First-principles data

C diffusion along the Σ11 (113)[1-10] symmetric tilt grain boundary in bcc Mo by RPBE (remark: the same calculation in r2SCAN missed its lab check) -> diffusion barrier of interstitial C along [1-10] 1.82 eV, diffusion barrier of interstitial C along [33-2] 4.00 eV